Computed values

Q: What does HSE06 give for neutral Au on the Zn site in orthorhombic Mg-Au-Zn compound Mg3Au2Zn2 in Cmmm, #65 (28-atom supercell) (remark: doubtful)?
A: The density of states within about 0.4 eV of the Fermi level is 0.230 states/eV per atom.

Task: estimate the HSE06 result for hexagonal Zr4GaPN2 in P-6m2, #187.
Answer: density of states within about 0.4 eV of the Fermi level 0.241 states/eV per atom